DFT results

strontium lead fluoride (Sr5Pb3F) in No. 140
functional: r²SCAN
electronic density of states at the Fermi level N(EF): 0.45 per eV per atom

V3Mo intermetallic in No. 225
functional: r²SCAN
electronic density of states at the Fermi level N(EF): 1.31 per eV per atom

W6Mo in R-3
functional: r²SCAN
electronic density of states at the Fermi level N(EF): 0.40 per eV per atom

Mg5Ag2Ga in Pbam
functional: r²SCAN
electronic density of states at the Fermi level N(EF): 0.28 per eV per atom

NiIr2Se5 in Cmcm
functional: r2SCAN+rVV10
electronic density of states at the Fermi level N(EF): 0.48 per eV per atom

Pd8AuAl2 intermetallic in No. 71
functional: r²SCAN
electronic density of states at the Fermi level N(EF): 0.38 per eV per atom

ZrPdGa2 intermetallic in No. 62
functional: r²SCAN
electronic density of states at the Fermi level N(EF): 0.14 per eV per atom

Fe2AsP in Pmc21
functional: r²SCAN
electronic density of states at the Fermi level N(EF): 0.090 per eV per atom

La3BiO2 in I4/mmm
functional: r²SCAN
electronic density of states at the Fermi level N(EF): 0.63 per eV per atom

Y4PtZn3 in P4/mmm
functional: r²SCAN
electronic density of states at the Fermi level N(EF): 0.70 per eV per atom

La2MgPd4Ge3 in P-4m2
functional: r²SCAN
electronic density of states at the Fermi level N(EF): 0.45 per eV per atom

YMgAl4 intermetallic in No. 71
functional: r²SCAN
electronic density of states at the Fermi level N(EF): 0.35 per eV per atom

MnPdAu in Cm
functional: r²SCAN
electronic density of states at the Fermi level N(EF): 0.31 per eV per atom

Ca2Pd3Au4 intermetallic in No. 69
functional: r²SCAN
electronic density of states at the Fermi level N(EF): 0.29 per eV per atom

Hf2CoPd intermetallic in No. 12
functional: r²SCAN
electronic density of states at the Fermi level N(EF): 0.44 per eV per atom

Sr2BiSnO6 in P21/c
functional: r²SCAN
electronic density of states at the Fermi level N(EF): 0.19 per eV per atom

La3Y2In3 intermetallic in No. 71
functional: r²SCAN
electronic density of states at the Fermi level N(EF): 1.15 per eV per atom

nickel iridium telluride (Ni2IrTe6) in No. 12
functional: r2SCAN+rVV10
electronic density of states at the Fermi level N(EF): 0.32 per eV per atom

Hf4ZnC2N in No. 166
functional: r²SCAN
electronic density of states at the Fermi level N(EF): 0.23 per eV per atom

Cu2Au4GaSb in R-3m
functional: r²SCAN
electronic density of states at the Fermi level N(EF): 0.30 per eV per atom

Sr2MnCu3Ge4 in P-4m2
functional: r²SCAN
electronic density of states at the Fermi level N(EF): 0.32 per eV per atom

FeRh5Ir2 intermetallic in No. 139
functional: r²SCAN
electronic density of states at the Fermi level N(EF): 0.91 per eV per atom

Er2Mg3Ru intermetallic in No. 123
functional: r²SCAN
electronic density of states at the Fermi level N(EF): 0.41 per eV per atom

yttrium vanadium aluminum nitride (Y2V4Al3N3) in No. 15
functional: r²SCAN
electronic density of states at the Fermi level N(EF): 0.45 per eV per atom